Calculated properties

At the r²SCAN ΔSCF on r²SCAN+rVV10 geometries level, a Cl atom (bonded to Hf, and to Ta of the surface) of intact adsorbed HfCl4 on amorphous Ta$_2$O$_5$ with 4.7 OH groups/nm² (at a coverage of 0.79/nm²) (remark: its lab check passed, but had no case like this; one small patch, and a learned potential made the glass; the surface is metastable, as it has a lower form) shows a Cl 2p3/2 binding energy (referenced to the vacuum level of the adsorbate-free surface, calibrated to one measured line) of 203.32 eV. According to HSE, C_O with added H near the a-HfO$_2$/a-InGa$_3$Zn$_2$O$_8$ interface (d$_{int}$ = 0.1 Å (in a-HfO$_2$, from interface #1)) (remark: one site in one model; not checked against measurements) has a H binding energy at fixed charge state q = -1 (free-atom reference, positive = bound) of 3.86 eV. At the r²SCAN+rVV10 level, rock salt GaN with Li on 2.08% of the cation sites and Hf on 4.17% of the cation sites (stress-free, one quasi-random Ga45Hf2LiN48 cell) shows an effective coordination of Ga atoms of 5.9, an average bond length l$_{av}$ of Ga of 2.107 Å, an effective coordination of Li atoms of 6.0, an average bond length l$_{av}$ of Li of 2.220 Å, an effective coordination of Hf atoms of 6.0 and an average bond length l$_{av}$ of Hf of 2.158 Å. According to r²SCAN on a learned potential's geometries, an excess oxygen atom in a-Ru$_{72}$B$_{28}$ (mean value for the set of cells) (remark: a learned potential made the glass; too high, as those sites weren't relaxed in DFT) has a median excess energy of the other sites over the most stable one of 1.68 eV. At the rev-vdW-DF2 level, Al(Me-amd)(C$_2$H$_5$)$_2$ on the Al/Ru-terminated RuAl(110) surface (Me-amd: N,N'-dimethylacetamidinate) shows a change in zero-point vibrational energy (ZPVE) upon adsorption of 0.01 eV, a Bader net charge Q$_{ads}$ of -0.05 e, an adsorption-induced work function shift Δφ for a surface area of 1.77 nm² per adsorbate of -1.04 eV and a highest unscaled harmonic adsorbate frequency ω$_{max}$ of 3070 cm-1. At the harmonic transition-state theory on r²SCAN+rVV10//rev-vdW-DF2 level, the reaction Al(acac)Cl2* → Al(acac)Cl* + Cl* on Al-terminated Ni2Al3(10-11) (acac: acetylacetonate) (remark: the same calculation in rev-vdW-DF2 missed its lab check on barriers) shows a log10 of the forward rate constant in s⁻¹ at 200 °C of 11.0, a log10 of the forward rate constant in s⁻¹ at 300 °C of 11.3, a log10 of the forward rate constant in s⁻¹ at 400 °C of 11.5, a log10 of the reverse reaction rate per site in s⁻¹ at unit coverages and 300 °C of 9.6 and a log10 of the reactive sticking probability at 300 °C of 0.0. At the rev-vdW-DF2//r²SCAN+rVV10 level, a neutral S atom on Si's site in clean Si(001)-2×1, strained by −3.0% in its plane (2.22 nm² cell) (remark: r2SCAN+rVV10 missed its lab check; its electronic state is in doubt; may include the trapping of the dopant's carrier) shows an energy change on moving the atom from the ninth to the third layer, beneath a dimer row of -1.00 eV and a segregation energy from layer 9 to layer 6, negative if favorable of -0.09 eV. According to r²SCAN+rVV10, a gain peak (mostly the O-C stretch of CH3 bonded to O) in the infrared difference spectrum (after less before, reacting groups only, field normal to the surface, 20 cm-1 line width) of the step Si-H* + SiPh(OMe)3 → Si-SiPh(OMe)2* + MeOH on (2×1)-reconstructed Si(100) surface with each dimer atom capped by a single H (1.2 nm² supercell) (remark: the product may have lower forms) has a wave number (harmonic) of 1082 cm-1. At the r²SCAN level, substitutional Cr on the Si site in C$_2$SiTi$_3$ [#194] (remark: not checked against measurements) shows a Cr impurity formation energy, referenced to bulk Cr and bulk Si of 1.76 eV. According to HSE, substitutional Mn on the Ti site in anatase O$_2$Ti (charge 0, spin 3/2, about D2d symmetry, nucleus: Ti with 6 O at 1.91 to 1.99 Å, 3.02 Å from the atom with the most spin, mean of 4 alike) has a site spin magnetisation (Voronoi-cell integration) of 0.006 electrons, a s-orbital spin population in the atom's PAW sphere of 0.001 electrons, a site-projected net spin of p character (PAW sphere) of 0.001 electrons and a N$_d$↑ − N$_d$↓ in the atom's PAW sphere of 0.005 electrons. At the PBEsol on r²SCAN+rVV10 geometries level, a ferroelectric Pca2_1 Hf$_{0.5}$Zr$_{0.5}$O$_2$(001) film sandwiched between Ti-terminated TiN(111) electrodes under short-circuit conditions (8 cation planes thick, ordered alloy, rock-salt TiN strained to fit the film, abrupt single-domain model, polarization counted from cubic fluorite, polarized from bottom to top, with one added H atom between cation planes 2 and 3 from the bottom, one per 79 Å², neutral cell) (remark: not checked against measurements; the defect may be spread over several sites; the film became distorted at an interface) shows an uncorrected formation energy of the extra H referenced to H$_2$ at 0 K of 0.67 eV. At the r²SCAN + T-matrix level, substitutional As on the Sn site in rutile O$_2$Sn (in the q = +1 charge state) (remark: not checked against measurements; the defect's scattering is probably a little low; a charged defect's resonance can depend on the cell's size) shows a lowest-lying phonon scattering resonance frequency, phase-shift derived, sharp or broad of 4.8 THz.